Simulation summary

According to HSE06, C on O's site next to Zn on Ga's site in beta-Ga2O3 (C2/m) (charge 0, spin 1/2, on the Ga site with 4 O at a mean 1.84 Å and the O site with 3 Ga at a mean 1.87 Å, about C1 symmetry) has a total spin population on the C atoms of 0.65 electrons, a total spin population on the Ga atoms of 0.04 electrons, a total spin population on the O atoms of 0.20 electrons and a total spin population on the Zn atoms of 0.10 electrons. According to r2SCAN + transition-state theory, H_i defect in amorphous In-Hf-Zn oxide, cation ratio In:Hf:Zn = 3:1:2 (145-atom sample no. 2) (remark: a learned potential made the glass; the activation energy is too high, to judge by measurements on In-Ga-Zn oxides) has a log10 of the defect diffusion coefficient in cm²/s for charge state +1 at 100 °C of -15.6, a log10 of the defect diffusion coefficient in cm²/s for charge state +1 at 200 °C of -12.6, a log10 of the defect diffusion coefficient in cm²/s for charge state +1 at 300 °C of -10.6 and a log10 of the defect diffusion coefficient in cm²/s for charge state +1 at 400 °C of -9.2. At the PBEsol ΔSCF on r2SCAN+rVV10 geometries level, an N atom (in NH4, which has no bond to the surface; bonded to 4 H; donating 3 H bonds to O) of reacted NH3 (turned into NH4 (with H from the slab, with no bond to the surface)) on AlN(0001), with OH on three in four of the top Al atoms and H2O on the rest (coverage 1.00 per nm²) (remark: not checked against measurements; the slab has an unscreened polarization field; the surface is metastable, as it has a lower form; other products may be lower) shows a ΔEB(N 1s) relative to N bound to 3 H in NH3(g) of 0.33 eV. According to r²SCAN, an O atom (bonded to 2 In and 1 Ga; 3.89 Å from the defect) at interstitial H (charge -1; as H on metal; nearest metals Ga at 1.8 Å, In at 2.0 Å, In at 2.7 Å, Ga at 3.2 Å and In at 3.4 Å) in a-InGaO (In:Ga = 1:2) (remark: not checked against measurements; a learned potential made the glass; usually not the lowest form at this charge; without the cell's charged background, about 0.2 eV higher per unit of positive charge; with the core hole its sign may differ) has an initial-state O 1s core-level binding energy shift relative to the O average in the defect-free film of -0.34 eV and an initial-state O 1s core-level binding energy shift relative to the same atom in the defect-free structure of -0.01 eV.